Calculated properties

Formula	Space group	System	Functional	Remark	Result
YTaS2	R-3m	-	PW91	-	theoretical band gap 0.0 eV
Pb3C2Ge	P3m1	biaxially strained by +1.5% in the (0001) plane	PBE	-	density of states within about 0.2 eV of the Fermi level 0.240 states/eV per atom; energy relative to the unstrained cell 2.959 meV/atom; mean in-plane stress, positive in tension 1.517 GPa
SnV2S6	-	2D form, keeping the SnPt2S6 lattice	WC	-	magnetic moment 0.1 μB/atom
sodium ferrite	C2/m	biaxially strained by +0.8% in the (100) plane	PBE	-	longest distance from Na to its first shell of neighbours 2.422 Å; strain normal to the (100) plane -0.547 %
Ge11Sn	Cm	-	PET-OMAD-S (machine-learned potential)	-	volume 24 Å³/atom
CsMgF3	Pm-3m	+2.4% biaxial strain in the (001) plane, other dimensions held	PBEsol	-	mean distance to the nearest neighbour 2.287 Å; shortest distance from Cs to its first shell of neighbours 2.987 Å; longest distance from Cs to its first shell of neighbours 3.022 Å
TaVO5	Pm	-	r²SCAN	doubtful	electron effective mass 0.90 m_e
Mg3ZnSe4	C2/m	-	PBEsol	-	formation energy -1.0 eV/atom
SnBi	I-4m2	-	r²SCAN	-	formation energy 0.1 eV/atom
PbCdSSe	R3m	-	vdW-DF-C09	-	hole mass (harmonic mean over directions) 0.430 m_e
Nb4SSe7	P3m1	biaxially strained by -3% in the (0001) plane	PBE+D3(BJ)	-	lattice constant a 3.301 Å; lattice constant c 24.62 Å; density 6.836 g/cm³; mean distance to the nearest neighbour 2.550 Å; shortest distance from Nb to its first shell of neighbours 2.449 Å; longest distance from Nb to its first shell of neighbours 2.579 Å
AlB2N3	Imm2	applied [010]–[001] shear of +1.5%	PBE+D3(BJ)	-	hole mass (harmonic mean over directions) 0.754 m_e